{"compound": "thallium manganese indium bromide TlMnInBr6", "space_group": "P-31c", "method": "DFT-HSE06", "magnitude of the largest Mn magnetic moment within atomic spheres [Bohr magnetons]": 4.56}
{"compound": "BiCuO(AsO4)", "space_group": "P-1", "method": "DFT-HSE06", "magnitude of the largest Cu magnetic moment within atomic spheres [Bohr magnetons]": 0.77}
{"compound": "NaV3P3O12", "space_group": "Ima2", "method": "DFT-HSE06", "magnitude of the largest V magnetic moment within atomic spheres [Bohr magnetons]": 1.86}
{"compound": "thallium copper aluminum fluoride TlCuAlF6", "space_group": "C2", "method": "DFT-HSE06", "magnitude of the largest Cu magnetic moment within atomic spheres [Bohr magnetons]": 0.83}
{"compound": "cesium magnesium cobalt hydride Cs3Mg2CoH9", "space_group": "C2/m", "method": "DFT-HSE06", "magnitude of the largest Co magnetic moment within atomic spheres [Bohr magnetons]": 0.71}
{"compound": "thallium ruthenium bromide TlRuBr6", "space_group": "C2/m", "method": "DFT-HSE06", "magnitude of the largest Ru magnetic moment within atomic spheres [Bohr magnetons]": 0.79}
{"compound": "vanadium(III) oxyfluoride (VOF)", "space_group": "P2_1/c", "method": "DFT-HSE06", "magnitude of the largest V magnetic moment within atomic spheres [Bohr magnetons]": 1.57}
{"compound": "V2CuTe2O10", "space_group": "P-1", "method": "DFT-HSE06", "magnitude of the largest Cu magnetic moment within atomic spheres [Bohr magnetons]": 0.77}